| Formula | Symmetry | Case | Method | Remark | Magnetic moment [μB per atom] |
|---|---|---|---|---|---|
| cubic Ti₃Mn₄Cr | Im3̄m, #229 | - | PBEsol+SOC | doubtful | 0.12 |
| MnNi3Ga | - | (110) film, about 8 Å thick (on the ordered crystal's own axes) | GGA-PBEsol | - | 0.78 |
| Co₂PtNi₂ | - | (001)-oriented film, thickness ≈ 8 Å, indexed as {110} in the underlying tetragonal cell, Mn substituted for the outermost Co | GGA-PBEsol | - | 1.46 |
| tetragonal HfMnAu₄ | P4/mmm, #123 | - | BLYP | - | 0.66 |
| tetragonal RhNi₄Cu₄ (001) | I4/mmm, #139 | d_slab = 7.0 Å | HSE | doubtful | 0.46 |
| hexagonal FrMnBr₃ (101̄0) | P6₃/mmc, #194 | d_slab = 13.2 Å | r2SCAN+rVV10 | not the ground state | 1.00 |
| orthorhombic Pt₅NiCu₆ (001) | Immm, #71 | d_slab = 5.7 Å | r²SCAN | - | 0.10 |
| MnRhCl6 | C2 | - | DFT-LDA | - | 0.50 |
| Ga4Fe4N | I4/mmm | - | r²SCAN | - | 0.65 |
| Co₃Ga | - | (100)-oriented film, ~7 Å thick, outermost Ga replaced by Sn | WC | - | 1.00 |
| NaTiAlTaO6 | R3 | - | GGA-PBEsol | - | 0.10 |
| HoTlSe2 | R-3m | - | HISS | - | 1.00 |
| orthorhombic Ti₄Fe₂As₃ (010) | Amm2, #38 | d_slab = 16.6 Å | GGA-PBEsol | - | 0.32 |
| FeCo5Al4 | P4/mmm | (110) surface, 6.0 Å film | GGA-PBEsol | - | 0.49 |
| monoclinic Fe₂IrRh₆ | C2/m, #12 | - | r2SCAN+rVV10 | - | 0.79 |
| rhombohedral Cu₂MoCl₆ | R3̄, #148 | - | rev-vdW-DF2 | - | 0.22 |
| orthorhombic MnFeNi₅Ga | Amm2, #38 | - | rev-vdW-DF2 | - | 0.88 |
| CoNi2 | Immm | (001) surface, 3.7 Å film | GGA-PBEsol | - | 1.12 |
| RuCoCu | - | (10-10) film, about 9 Å thick, with Pd for the outermost Cu | GGA-PBEsol | - | 0.57 |
| tetragonal YMnNiGe₂ (100) | I4̄m2, #119 | d_slab = 6.0 Å | HSE | - | 0.89 |
| VAlF5 | Immm | - | r²SCAN | - | 0.43 |
| Sc₂HfCu | - | (110)-oriented film, ca. 9 Å thick, in the ordered crystal's own setting, outermost Cu sites occupied by Mn | HSE | - | 0.39 |
| tetragonal UIrSi₃ (100) | I4mm, #107 | d_slab = 8.2 Å | MS-PBEl | - | 0.46 |
| CuFeCoSnGe | Pmma | - | GGA-PBEsol | - | 0.25 |
| CoNi₂Al₂ | - | (101̄1)-oriented film, ca. 9 Å thick, in the ordered crystal's own setting, outermost Al sites occupied by Si | HSE12s | - | 0.58 |
| orthorhombic LiGdO₂ (100) | Pnma, #62 | d_slab = 11.3 Å | PBEsol+SOC | - | 1.74 |
| rhombohedral Mn₂FeCo (112̄0) | R3m, #160 | d_slab = 6.1 Å | GGA-PBEsol | doubtful: the cells may be in different spin or electronic states, so their differences needn't come from the stated change | 1.05 |
| FeNi2 | Cmcm | (001) surface, 3.5 Å film | HISS | doubtful: the cells may be in different spin or electronic states, so their differences needn't come from the stated change | 1.74 |
| silver nickelate | - | (001)-oriented film, ca. 7 Å thick, in the ordered crystal's own setting, outermost Ag sites occupied by Au | GGA-PBEsol | - | 0.25 |
| Ti2VSn2S10 | C2/m | sheet, 1 layer | r²SCAN | - | 0.07 |
| AlB2-type chromium diboride (101̄1) | - | d_slab = 9.6 Å | DFT-LDA | - | 0.00 |
| cubic Co₂GaGe (110) | Fm3̄m, #225 | d_slab = 6.1 Å | GGA-PBEsol | - | 0.02 |